ferroelectric orthorhombic HfO2, zirconium atom occupying a hafnium lattice site paired with a zirconium atom occupying a hafnium lattice site (Zr_Hf–Zr_Hf), spin-1/2 center with charge -1 and roughly C1 symmetry | DD-PBE0 on HSE06 geometries (remark: the electron may be partly the host's own) | net spin on all the Hf atoms: 0.10 electrons | net spin on all the O atoms: 0.31 electrons | net spin on all the Zr atoms: 0.59 electrons